[r2SCAN] Cd2Yb (#194) (remark: doubtful): near-Fermi-level density of states (DOS, window half-width ≈ 0.4 eV) = 3.529 states/eV per atom
[HSE06] Sr2Rh2Ga3 (C2/m), Cu substituting for Rh, 1 in 8 (remark: doubtful: the cells may differ in a second way, such as a distortion that only some of them made, so their differences needn't come from the stated change): near-Fermi-level density of states (DOS, window half-width ≈ 0.4 eV) = 0.332 states/eV per atom
[PBEsol] ordered Mg0.25Cd0.75Te (#215): Poisson's ratio (Voigt–Reuss–Hill average) = 0.352, isotropic aggregate VP = 3.288 km/s, transverse acoustic velocity vT in polycrystalline form = 1.573 km/s, elastic Debye temperature θD = 162.5 K
[r2SCAN] KN2Ta(110) (#122), 6.1-Å-thick slab: IP = 3.5 eV
[PBEsol] Ag4In5 (#12): volume per atom = 21 Å³/atom
[r2SCAN] Co2Fe2Ni(11-20) (#160), 6.2-Å-thick slab: near-Fermi-level density of states (DOS, window half-width ≈ 0.2 eV) = 0.717 states/eV per atom, spin polarization P close to the Fermi level = -60.99 %, maximum local spin moment = 3.215 μ_B
[r2SCAN] Pd3Ti5 (#123), neutral palladium-on-titanium antisite (site 2 of 3), Ti-rich case, periodic cell with 32 atoms: E_form = 1.5 eV
[PBEsol] GeIrLaN, (100)-oriented slab, ≈10-Å-thick layer with the outermost Ir substituted by Co, indices in the ordered crystal's lattice basis: near-Fermi-level density of states (DOS, window half-width ≈ 0.2 eV) = 0.503 states/eV per atom, spin polarization P close to the Fermi level = -19.01 %, maximum local spin moment = 0.688 μ_B